Computed values

According to PBEsol+DMFT, Sc3RuPt2 (space group P4/mmm) has a largest lasting moment of a d shell in the paramagnet of 0.018 μB, a largest instantaneous moment of a d shell of 1.433 μB and a mass enhancement of the quasiparticles of 1.014. At the PBEsol level, a slab model of the (100) surface of cobalt germanide Co$_2$Ge (t ≈ 7 Å, outermost Co atoms replaced with Ir) shows a mean distance to the nearest neighbour of 2.329 Å, a height between the outermost atoms of 6.709 Å and a distance from a replaced site to the nearest atom of the rest of the film of 2.411 Å.